{"compound": "intermetallic Nb₃WRe", "space_group": "Cmcm, no. 63", "method": "r²SCAN", "(ρλ)_max (worst transport axis) [×10⁻¹⁶ Ω m²]": 14.9}
{"compound": "intermetallic RuPt", "space_group": "R-3m, no. 166", "method": "r²SCAN", "(ρλ)_max (worst transport axis) [×10⁻¹⁶ Ω m²]": 14.5}
{"compound": "CoIrCl₆ (cobalt iridium chloride)", "space_group": "P1, no. 1", "method": "r2SCAN+U+rVV10", "(ρλ)_max (worst transport axis) [×10⁻¹⁶ Ω m²]": 83.7, "current spin polarization [%]": 100}
{"compound": "intermetallic Mg₄Ir₂In₅", "space_group": "P2/m, no. 10", "method": "r²SCAN", "(ρλ)_max (worst transport axis) [×10⁻¹⁶ Ω m²]": 19.0}
{"compound": "YSc2Cu4Si4", "space_group": "Immm", "method": "r²SCAN", "(ρλ)_max (worst transport axis) [×10⁻¹⁶ Ω m²]": 46.6}
{"compound": "UFe₃B₂ (uranium iron boride)", "space_group": "P6/mmm, no. 191", "method": "r²SCAN", "(ρλ)_max (worst transport axis) [×10⁻¹⁶ Ω m²]": 17.1, "current spin polarization [%]": 29}
{"compound": "intermetallic NiCu₄Zn", "space_group": "C2/m, no. 12", "method": "r²SCAN", "(ρλ)_max (worst transport axis) [×10⁻¹⁶ Ω m²]": 9.62}
{"compound": "La2EuSi2", "space_group": "P4/mbm", "method": "r²SCAN", "(ρλ)_max (worst transport axis) [×10⁻¹⁶ Ω m²]": 38.0}
{"compound": "La5In3Br", "space_group": "P63/mcm", "method": "r²SCAN", "(ρλ)_max (worst transport axis) [×10⁻¹⁶ Ω m²]": 66.7}
{"compound": "LaCo₂Ge (lanthanum cobalt germanide)", "space_group": "P6₃/mmc, no. 194", "method": "r²SCAN", "(ρλ)_max (worst transport axis) [×10⁻¹⁶ Ω m²]": 14.2, "current spin polarization [%]": 23}
{"compound": "Ir1 La4 Se1 Te2", "space_group": "P2/m, no. 10", "method": "r2SCAN+rVV10", "(ρλ)_max (worst transport axis) [×10⁻¹⁶ Ω m²]": 40.7}
{"compound": "intermetallic La₂Cu₃AgSn₄", "space_group": "P-4m2, no. 115", "method": "r²SCAN", "(ρλ)_max (worst transport axis) [×10⁻¹⁶ Ω m²]": 24.4}
{"compound": "ScHf3", "space_group": "Imm2", "method": "r²SCAN", "(ρλ)_max (worst transport axis) [×10⁻¹⁶ Ω m²]": 29.5}
{"compound": "HfTiIn2", "space_group": "P4/mmm", "method": "r²SCAN", "(ρλ)_max (worst transport axis) [×10⁻¹⁶ Ω m²]": 20.5}
{"compound": "Sr2Cu3P4", "space_group": "Ibam", "method": "r²SCAN", "(ρλ)_max (worst transport axis) [×10⁻¹⁶ Ω m²]": 34.0}
{"compound": "Mn₃FeN₄ (manganese iron nitride)", "space_group": "I-42m, no. 121", "method": "r²SCAN", "(ρλ)_max (worst transport axis) [×10⁻¹⁶ Ω m²]": 62.6, "current spin polarization [%]": 99}
{"compound": "intermetallic Mg₄MnPt₅", "space_group": "P4/mmm, no. 123", "method": "r²SCAN", "(ρλ)_max (worst transport axis) [×10⁻¹⁶ Ω m²]": 19.3}
{"compound": "SrAg₃S₃ (strontium silver sulfide)", "space_group": "R-3, no. 148", "method": "r²SCAN", "(ρλ)_max (worst transport axis) [×10⁻¹⁶ Ω m²]": 66.7}
{"compound": "LaNiP", "space_group": "I41md", "method": "r²SCAN", "(ρλ)_max (worst transport axis) [×10⁻¹⁶ Ω m²]": 48.3}
{"compound": "Ba2 C1 Fe4 P3", "space_group": "Amm2, no. 38", "method": "r²SCAN", "(ρλ)_max (worst transport axis) [×10⁻¹⁶ Ω m²]": 120}
{"compound": "Ba2ZnGa4Al3", "space_group": "P-4m2", "method": "r²SCAN", "(ρλ)_max (worst transport axis) [×10⁻¹⁶ Ω m²]": 36.8}
{"compound": "intermetallic YPt₅Sn₂", "space_group": "Immm, no. 71", "method": "r²SCAN", "(ρλ)_max (worst transport axis) [×10⁻¹⁶ Ω m²]": 46.8}
{"compound": "6H-perovskite Ba₃YIr₂O₉", "method": "r²SCAN", "(ρλ)_max (worst transport axis) [×10⁻¹⁶ Ω m²]": 121, "current spin polarization [%]": -52}
{"compound": "ZrCoGe (zirconium cobalt germanide)", "space_group": "Pnma, no. 62", "method": "r²SCAN", "(ρλ)_max (worst transport axis) [×10⁻¹⁶ Ω m²]": 26.3}